Calculated properties

Task: estimate the DFT-PBEsol result for Y diffusion along the coincidence interface of Rh(111) with Al-terminated α-Al2O3(0001) (matched at 3:1 surface cells, rotated by 30°, Al2O3 strained by -2.2% and -2.2%) (remark: the same calculation in r2SCAN missed its lab check; an idealized interface; the cell's two interfaces act on each other across the thin layer).
Answer: E_m(Y_Rh–V_Rh) along [-101] 2.36 eV and E_m(Y_Rh–V_Rh) along [1-21] 2.36 eV

Q: What does DFT-r2SCAN give for diffusion of Y along the Rh(111)–α-quartz SiO2(0001) coincidence boundary, SiO2 being O-terminated (13:4 surface unit cells, twist angle 13.9°, in-plane strain in SiO2 of -1.5% and -1.5%) (remark: this method missed its lab check; an idealized interface)?
A: The E_m(Y_Rh–V_Rh) along [-101] is 3.22 eV and the E_m(Y_Rh–V_Rh) along [1-21] is 3.22 eV.

Task: estimate the DFT-PBEsol result for Y grain-boundary diffusion in the Σ = 11 (113)[1-10] symmetric tilt GB of FCC Rh (remark: the same calculation in r2SCAN missed its lab check).
Answer: E_m(Y_Rh–V_Rh) along [1-10] 2.71 eV and E_m(Y_Rh–V_Rh) along [33-2] 3.31 eV